First-principles data

r²SCAN predicts that V₃B₂ (space group P4/mbm, No. 127) has a mass density of 5.93 g cm⁻³, an energy above the convex hull of competing phases of -61 meV per atom, a cohesive energy per atom of 6.08 eV/atom and a DOS at EF of 0.31 per eV per atom. When it is measured, the density is 5.6 g/cm³ (U3Si2 type).
r²SCAN gives spinel zinc ferrite (space group Fd-3m, No. 227) a calculated electronic band gap of 1.31 eV. In experiments on it, the optical gap is 1.9 eV (spinel, bulk).
the RPA on the bulk modulus (on r²SCAN's orbitals) predicts that SnIn₃ (space group C2/m, No. 12) has a B0 (RPA) of 45.3 GPa.
r²SCAN+rVV10 gives antiperovskite Sr₃PN(110) (space group Pm-3m, No. 221) (remark: may be polar) a surface energy of 1.41 J/m2.
r²SCAN predicts that TaSc₃N₄ (space group Cmmm, No. 65) has a ΔEf of -2.00 eV/atom.
r²SCAN predicts that wurtzite boron phosphide(11-20) has a surface energy of 1.73 J/m2.
r²SCAN+DMFT at 600 K with a fixed double counting, paramagnetic predicts that Co13Pt3 (space group Amm2) (double counting: fixed, kelvin: 600) has a DMFT-calculated electronic gap of the paramagnet of 0.0 eV.
UppASD on a fit to orders in HSE06 predicts that FeO (space group I4/mmm) (remark: near the ordering temperature) has a maximum spin-wave frequency at 300 K of 5.4 THz.
r²SCAN+D4 gives PtTe (space group R-3m, No. 166) a magnetic moment per atom of 0.00 μ_B/atom.
HSE gives AgMgGaSe3 (space group C2221) a calculated electronic band gap of 2.06 eV.
derived from G0W0@HSE06 gives β-Ga2Se3 (space group Cc) an Eg(G0W0) − Eg(HSE06) of 0.54 eV.
r²SCAN gives 6H-FeBaO₃(20-21) a surface energy of 1.07 J/m2.